Simulation summary

| Compound | Space group | Case | Theory | Remark | Result |
|---|---|---|---|---|---|
| low quartz (silicon(IV) oxide) | - | oxygen–hafnium complex (Oᵢ–Hf_Si), charge +2, spin 1, about C1 symmetry, nucleus: O with 1 O at 1.22 Å, part of the defect and with the most spin | r²SCAN on HSE06 geometries | in a test radical the isotropic part was over 25% off the all-electron value | isotropic ¹⁷O hyperfine coupling a -60.6 MHz; axial ¹⁷O hyperfine coupling b (A∥ = a + 2b) 54.3 MHz |
| amorphous HfO2 with 6.7 OH per nm² | - | F atom (in C5HF6O2; bonded to C; one of 6 alike) of reacted hexafluoroacetylacetone (enol) (split into C5HF6O2 (on Hf) and H (on O)), coverage 0.84 per nm² | PBEsol ΔSCF on r²SCAN+rVV10 geometries | not checked against measurements; one small patch, and a learned potential made the glass; other products may be lower | core-level F 1s binding-energy shift (relative to F bonded to C in gaseous Hhfac, a mean over 6 such atoms) -1.81 eV |
| Ir(111)-(2×2) with 0.25 ML of O in fcc sites | - | C atom (bonded to 3 H and Si; one of 3 alike) of intact adsorbed SiMe3F, coverage 0.98 per nm² | r²SCAN on r²SCAN+rVV10 geometries | the hole is probably overscreened in this small cell | Bader charge of C (with the core hole, counting its charge) -1.42 e; adsorbate's gain of Bader electrons with the core hole (which overstates the charge transfer) 0.15 |
| 4H-SiC | P63mc | B on C's site next to Si on C's site, in its lowest form at each charge | HSE06 | not checked against measurements | relaxation volume (charge +1, Fermi level at the valence band top) 16.8 Å³; relaxation volume (charge +1, Fermi level at the conduction band bottom) 17.2 Å³; slope of the formation energy with tensile biaxial strain in the (001) plane (charge +1, Fermi level at the valence band top) -333 meV/%; slope of the formation energy with tensile strain under uniaxial stress along [100] (charge +1, Fermi level at the valence band top, minimum over orientations) -237 meV/%; slope of the formation energy with tensile strain under uniaxial stress along [100] (charge +1, Fermi level at the valence band top, maximum over orientations) 72 meV/% |
| gaseous HfCp2Br | - | name: bromobis(cyclopentadienyl)hafnium | G0W0@ωB97X-D3(BJ)//ωB97X-D3(BJ) | not checked against measurements | binding energy of occupied level 7 (counted from the highest, with levels of like energy grouped) 10.2 eV; binding energy of occupied level 8 (counted from the highest, with levels of like energy grouped) 10.6 eV; binding energy of occupied level 9 (counted from the highest, with levels of like energy grouped) 13.2 eV; binding energy of occupied level 10 (counted from the highest, with levels of like energy grouped) 13.4 eV; binding energy of occupied level 11 (counted from the highest, with levels of like energy grouped) 14.0 eV; binding energy of occupied level 12 (counted from the highest, with levels of like energy grouped) 14.1 eV |
| low-density amorphous structure of InGaZnO₄ at 4.75 grams per cubic centimetre | - | O atom (bonded to 3 In and 1 Zn; 2.61 Å from the defect) at an O vacancy (charge +2; the missing O was bonded to 2 In and 1 Ga; nearest metals Ga at 2.1 Å, In at 2.3 Å, In at 3.2 Å, In at 3.2 Å and Zn at 4.0 Å) | LAK on r²SCAN geometries | such values missed their lab check; a learned potential made the glass; includes a lasting rearrangement of the glass | quadrupole coupling C_Q of ¹⁷O -2.83 MHz |
| HfO₂/GaN(0001) interface | - | N atom (bonded to 3 Ga at 1.85 to 1.86 Å; 0.0 Å from the defect's centre; 1.1 Å into the GaN from the interface at the N face (000-1) of GaN) at an N dangling bond (backed by three Ga) (charge -1; 1.1 Å into the GaN from the interface at the N face (000-1) of GaN) in a stack | r²SCAN ΔSCF on HSE06 geometries | atoms' shifts narrowly missed their lab check; one small model of the interface | core-level N 1s binding-energy shift (relative to the mean line inside the GaN without the defect) -1.72 eV |
| beryllium-doped InSb (F-43m) with a dopant concentration of 9.0×10²⁰ atoms/cm³ (6.25% of the indium replaced) | - | periodic array of neutral dopants, at the undoped r2SCAN+rVV10 lattice, no spin-orbit coupling | HSE06 on r²SCAN geometries | this method missed its lab check | computed change in the band gap (undoped host with as many holes in jellium) -0.018 eV; rise of the absorption edge (undoped host with as many holes in jellium) 0.593 eV; optical effective mass (undoped host with as many holes in jellium) 0.394 m_e; unscreened plasma energy (undoped host with as many holes in jellium) 1.78 eV |
| Be and Ge co-doped wurtzite GaN (12.5% and 12.5% of cation sites, respectively) | - | stress-free, one quasi-random Ga36Be6Ge6N48 cell | r²SCAN+rVV10 | - | volume per cation site 21.61 Å³; c/a ratio 1.629; mean internal parameter u 0.3772 |
| a-Ga₂O₃ | - | O atom (bonded to 3 Ga at 1.79 to 1.97 Å), defect-free, quenched sample 8 | r²SCAN with semicore states | such values missed their lab check; a learned potential made the glass | quadrupole coupling C_Q of ¹⁷O 3.12 MHz |
| reaction Si(CH3)2(N(C(CH3)(NCH(CH3)2))(CH(CH3)2))* → iPr-amd* + Si(CH3)2* on Co(0001) | - | iPr-amd: N,N'-diisopropylacetamidinate | r²SCAN+rVV10//rev-vdW-DF2 | the same calculation in rev-vdW-DF2 missed its lab check; its magnetic state may differ from rev-vdW-DF2's | activation barrier from the adsorbed reactant 0.69 eV |
| IrSi (iridium monosilicide) | Pnma | tungsten interstitial (Wᵢ) | r²SCAN | - | Bader charge of W 0.38 e; magnetic moment of W 0 μB; relaxation volume 24.2 Å³; shortest W-Si distance 2.33 Å; shortest W-Ir distance 2.47 Å |
| zinc-blende indium monoarsenide | - | substitutional tungsten on the indium site (W_In), charge +1, 2 unpaired electrons, no free-carrier scattering, 1e20 defects/cm³ | r²SCAN + T-matrix and Boltzmann transport | this method missed its lab check on dopants that give free carriers; leaves out scattering by the defect's spin or reorientation; the host's gap nearly or wholly closes in this functional | lattice thermal conductivity at 300 K (with only the defect's mass change) 18.8 W/(m K) |
| NH₂/NH-terminated β-Si₃N₄(0001) (6.0 NH₂/nm², 6.0 NH/nm²) | - | etch step (*N)SiF3 + COF2(g) → *N(COF) + SiF4(g) (COF2 breaking the last Si-N back bond; once the site has reacted with 2 HF; the site also has a dative bond), 1.50 nm² cell | HSE06-D3(BJ)//r²SCAN+rVV10 with a ωB97M-V cluster correction | r2SCAN+rVV10 missed its lab check on barriers; a higher saddle may lie on the way; a lower path may exist; other bonds change too; the reference surface relaxed to a lower form; the saddle covers only a later part of the step | activation barrier (from the adsorbed state) 2.64 eV; transition-state energy (relative to the separated reactants) 2.24 eV; overall barrier (largest rise from any state to a later one, desorption included) 2.64 eV |
| reaction Co(iPr-dad)2* → Co(iPr-dad)* + iPr-dad* on Co/Si-terminated CoSi2(110) | - | iPr-dad: 1,4-diisopropyl-1,4-diazabutadiene | optB88-vdW//rev-vdW-DF2 | the same calculation in rev-vdW-DF2 missed its lab check | activation barrier from the adsorbed reactant 0.73 eV; energy of the transition state relative to the gas-phase reactant -1.14 eV |
| Pca2₁ Hf₀.₂₅Zr₀.₇₅O₂ with 6.25% La on cation sites, compensated by vacancies on 1.56% of O sites | - | stress-free, one quasi-random Zr23Hf7La2O63 cell | r²SCAN+rVV10 | - | mean static permittivity (at fixed strain) 25.1; static permittivity along the long axis a (at fixed strain) 21.9; static permittivity along b (at fixed strain) 26.0; static permittivity along the polar axis c (at fixed strain) 27.3 |
| Si(111), with one OH on each top Si atom | - | ordered monolayer of the aminosilane C8H21NSi (O-H* + R-SiMe2(NMe2) → O-SiMe2R* + HNMe2, R = butyl), 2.61 molecules per nm², 1 per cell | BEEF-vdW on rev-vdW-DF2 geometries | this kind of calculation missed its lab check; such changes were mostly too negative | change in work function on coating (the step in the vacuum level, with no band bending) -0.20 eV |
| tetragonal rutile tin(IV) oxide | - | substitutional rhodium on the tin site (Rh_Sn), charge 0, spin 1/2, about D2h symmetry, nucleus: Sn with 6 O at 2.06 to 2.07 Å, 3.7 Å from the atom with the most spin, mean of 4 alike | PBEsol on HSE06 geometries | - | net spin on the atom (in its Voronoi cell) 0.000 electrons |
| PF* dissociation step to F* + P* on tetragonal-phase MoSi₂(110), Mo/Si termination | - | - | harmonic transition-state theory on r²SCAN+rVV10//rev-vdW-DF2 | the same calculation in rev-vdW-DF2 missed its lab check on barriers; the saddle is mainly another motion than the bond's breaking | log10 of the forward rate constant in s⁻¹ (200 °C) 9.8; log10 of the forward rate constant in s⁻¹ (300 °C) 10.3; log10 of the forward rate constant in s⁻¹ (400 °C) 10.6; log10 of the backward rate constant in s⁻¹ (300 °C, per site at unit coverages) -1.9 |
| gas-phase dissociative electron attachment e⁻ + SeMePh → SeMe⁻ + Ph | - | - | B2GP-PLYP-D3(BJ)//ωB97X-D3(BJ) | not checked against measurements | thermochemical threshold energy at 0 K 1.53 eV |
| C | Fd-3m | Ge on C's site next to a vacancy of C, charge -1, spin 1/2, about C2h symmetry, nucleus: Ge with 6 C at 2.00 to 2.02 Å, part of the defect, 2.02 Å from the atom with the most spin | DD-PBE0 on HSE06 geometries | - | quadrupole coupling eQVzz/h of ⁷³Ge 21.5 MHz; net spin on the atom (in its Voronoi cell) -0.002 electrons |
| substitutional Fe on an Ga site near the amorphous Al₂O₃/amorphous InGaZnO₄ interface | - | 0.4 Å into the amorphous InGaZnO4 from interface 2, at a site bonded to 5 O | r²SCAN | one site in one model; one charge is only metastable; the glass itself may hold the carrier | transition level above valence band of amorphous InGaZnO4 (0/-1) 2.28 eV |
| Ru(0001)-(1×1)-H with H in all fcc hollows | - | N atom (bonded to 2 C and Al, and to Ru of the surface; one of 2 alike) of intact adsorbed Al(NMe2)3, coverage 0.99 per nm² | r²SCAN on r²SCAN+rVV10 geometries | a bond of the surface opens | Bader charge of N (ground state) -1.36 e; Bader charge of N (with the core hole, counting its charge) -1.26 e; adsorbate's gain of Bader electrons with the core hole (which overstates the charge transfer) 0.55; range of the initial-state N 1s shifts over the like atoms (highest less lowest) 0.07 eV |
| regular Si-Si bond with added H and OH near the interface of SiO2 on Si(001) (model 3) | - | 1.6 Å into the Si from interface 1 | HSE06 | one site in one model; its depth differs with its charge | net spin moment (charge state +2) 0.00 μB |